Calculated properties

Task: estimate the r²SCAN result for ZrHf7O16 in I-4m2.
Answer: wavenumber shift per unit pressure of the highest-lying mode 2.3 cm-1/GPa, −∂ln ν/∂ln V for the topmost phonon mode 0.61, minimum of −∂ln ω_i/∂ln V over modes with ω_i ≥ 50 cm-1 -4.16 and B 192 GPa

Q: What does r²SCAN give for NbGaO4 in C2/m?
A: The wavenumber shift per unit pressure of the highest-lying mode is 5.7 cm-1/GPa, the −∂ln ν/∂ln V for the topmost phonon mode is 1.16, the minimum of −∂ln ω_i/∂ln V over modes with ω_i ≥ 50 cm-1 is -1.11 and the B is 188 GPa.

Task: estimate the r²SCAN result for B3 AlP.
Answer: wavenumber shift per unit pressure of the highest-lying mode 5.9 cm-1/GPa, −∂ln ν/∂ln V for the topmost phonon mode 1.22, minimum of −∂ln ω_i/∂ln V over modes with ω_i ≥ 50 cm-1 1.22 and B 90 GPa
Measurements on AlP (F-43m) find a bulk modulus of 95 GPa.

Q: What does r²SCAN+rVV10 give for Nb3Te2 in I4/mmm?
A: The wavenumber shift per unit pressure of the highest-lying mode is 1.9 cm-1/GPa, the −∂ln ν/∂ln V for the topmost phonon mode is 0.36, the minimum of −∂ln ω_i/∂ln V over modes with ω_i ≥ 50 cm-1 is 0.36 and the B is 51 GPa.

Task: estimate the r²SCAN+rVV10 result for Sc3SbTe2 in Immm.
Answer: wavenumber shift per unit pressure of the highest-lying mode 5.0 cm-1/GPa, −∂ln ν/∂ln V for the topmost phonon mode 1.52, minimum of −∂ln ω_i/∂ln V over modes with ω_i ≥ 50 cm-1 -1.0 and B 69 GPa

Q: What does r²SCAN+rVV10 give for ZrTe5 in Cmcm?
A: The wavenumber shift per unit pressure of the highest-lying mode is 3.1 cm-1/GPa, the −∂ln ν/∂ln V for the topmost phonon mode is 0.29, the minimum of −∂ln ω_i/∂ln V over modes with ω_i ≥ 50 cm-1 is -0.25 and the B is 22 GPa.

Q: What does r²SCAN give for antiperovskite PtFe3N?
A: The wavenumber shift per unit pressure of the highest-lying mode is 5.0 cm-1/GPa, the −∂ln ν/∂ln V for the topmost phonon mode is 1.62, the minimum of −∂ln ω_i/∂ln V over modes with ω_i ≥ 50 cm-1 is 1.37 and the B is 219 GPa.

Q: What does r²SCAN give for BaAuGa in P213?
A: The wavenumber shift per unit pressure of the highest-lying mode is 7.6 cm-1/GPa, the −∂ln ν/∂ln V for the topmost phonon mode is 1.97, the minimum of −∂ln ω_i/∂ln V over modes with ω_i ≥ 50 cm-1 is 0.6 and the B is 52 GPa.

Task: estimate the r²SCAN result for LaAuO3 in Pbcm.
Answer: wavenumber shift per unit pressure of the highest-lying mode 4.1 cm-1/GPa, −∂ln ν/∂ln V for the topmost phonon mode 0.69, minimum of −∂ln ω_i/∂ln V over modes with ω_i ≥ 50 cm-1 0.1 and B 111 GPa

Task: estimate the r²SCAN result for AgBO2 in I-42d.
Answer: wavenumber shift per unit pressure of the highest-lying mode 5.0 cm-1/GPa, −∂ln ν/∂ln V for the topmost phonon mode 1.08, minimum of −∂ln ω_i/∂ln V over modes with ω_i ≥ 50 cm-1 0.72 and B 209 GPa

Q: What does r²SCAN give for alpha-hexacelsian (Al2BaSi2O8)?
A: The wavenumber shift per unit pressure of the highest-lying mode is 6.2 cm-1/GPa, the −∂ln ν/∂ln V for the topmost phonon mode is 0.45, the minimum of −∂ln ω_i/∂ln V over modes with ω_i ≥ 50 cm-1 is -1.15 and the B is 87 GPa.

Task: estimate the r²SCAN result for Rb2HgF4 in I4/mmm.
Answer: wavenumber shift per unit pressure of the highest-lying mode 26.3 cm-1/GPa, −∂ln ν/∂ln V for the topmost phonon mode 2.62, minimum of −∂ln ω_i/∂ln V over modes with ω_i ≥ 50 cm-1 -1.0 and B 38 GPa